| Crystal | System | Method | Remark | log10 of the rate of passage through the TS in s⁻¹ per free site from the gas-phase reactant at 1 Torr and 25 °C | log10 of the rate of passage through the TS in s⁻¹ per free site from the gas-phase reactant at 1 Torr and 250 °C | log10 of the rate of passage through the TS in s⁻¹ per free site from the gas-phase reactant at 1 Torr and 600 °C | log₁₀[k(25 °C)/s⁻¹] for reaction from the adsorbed complex | log₁₀[k(250 °C)/s⁻¹] for reaction from the adsorbed complex | log₁₀[k(600 °C)/s⁻¹] for reaction from the adsorbed complex |
|---|---|---|---|---|---|---|---|---|---|
| dimerized Ge(100)-(2×1) with one terminal Ge-H bond per dimer atom | etch step (*Ge)2(*GeH)GeCl + H2O(g) → (*Ge)2GeCl(OH) + *GeH2 (H2O breaking the Ge-Ge dimer bond), 1.28 nm² surface cell | transition-state theory on r2SCAN+rVV10 | this method missed its lab check on barriers | -13.8 | -6.8 | -2.9 | -9.2 | -0.3 | 4.4 |